{"formula": "cinnabar-type CdTe", "case": "substitutional gold on the cadmium site, substituted fraction x = 1/12", "xc": "optB88-vdW", "remark": "doubtful: it includes the strain energy of another functional's geometry", "substitution energy [eV]": 1.29}
{"formula": "Pd3Ba8P", "sg": "R-3m, #166", "case": "substitutional selenium on the phosphorus site, substituted fraction x = 1/4", "xc": "BEEF-vdW", "remark": "doubtful: it includes the strain energy of another functional's geometry", "substitution energy [eV]": -1.36}
{"formula": "AlTiN2", "sg": "I-42d, #122", "case": "substitutional zinc on the aluminum site, substituted fraction x = 1/8", "xc": "OFR2", "remark": "doubtful: it includes the strain energy of another functional's geometry", "substitution energy [eV]": 1.34}
{"formula": "ZnMoO4", "sg": "P2/c", "case": "W substituting for Zn, 1 in 4", "xc": "hybrid DFT (HSE06)", "remark": "doubtful: it includes the strain energy of another functional's geometry", "substitution energy [eV]": 0.75}